Simulation summary

PBEsol predicts that tetragonal Pd₄Cu₅ (space group I4/mmm, No. 139) has an energy of formation of -0.07 eV per atom.
PBEsol gives monoclinic Sc₃GaAl₂N₆ (space group Cm, No. 8) an energy of formation of -1.45 eV per atom.